Computed values

Ni3Zn2Pt (No. 12) was studied in PET-OMat-S (machine-learned potential), where its atomic volume equals 13 Å³/atom.